DFT results

MgAlGaO4 (space group Cm) | r2SCAN | highest zone-center phonon frequency of the computed cell: 750.8 cm-1 | alloy formation enthalpy from the R3m parent compounds MgAl2O4 and MgGa2O4: -12.46 meV per atom
V6MoMn (space group Cmmm) | SevenNet-0 (machine-learned potential) | highest zone-center phonon frequency of the computed cell: 231.8 cm-1
Cl2ILi2Tl (space group I-42m) | MACE-MPA-0 (machine-learned potential) | highest zone-center phonon frequency of the computed cell: 351.4 cm-1 | alloy formation enthalpy from the P-4m2 parent compounds Li2TlI3 and Li2TlCl3: -2.989 meV per atom
Au5MnNi6 (space group Pmm2) | MACE-MPA-0 (machine-learned potential) | highest zone-center phonon frequency of the computed cell: 250.1 cm-1
ordered Cs2Ba0.5Ca0.5Cl2I0.5Br1.5 (space group Amm2) | MACE-MPA-0 (machine-learned potential) | highest zone-center phonon frequency of the computed cell: 242.2 cm-1
CaO8Sr2V2 (space group Cm) | PET-OMat-S (machine-learned potential) | highest zone-center phonon frequency of the computed cell: 872.5 cm-1 | alloy formation enthalpy from the C2/m parent compounds Ca3V2O8 and Sr3V2O8: 5.630 meV per atom
BrCl6CuK2 (space group I4/mmm) | MACE-MPA-0 (machine-learned potential) | highest zone-center phonon frequency of the computed cell: 346.3 cm-1
Ni2OS5Sr2 (space group Amm2) | PET-MAD-S 1.6 (machine-learned potential) (remark: doubtful: it relaxed to a cell whose proportions differ from the given one's by over 8%) | highest zone-center phonon frequency of the computed cell: 541.0 cm-1 | alloy formation enthalpy from the P63/mmc parent compounds SrNiO3 and SrNiS3: 65.75 meV per atom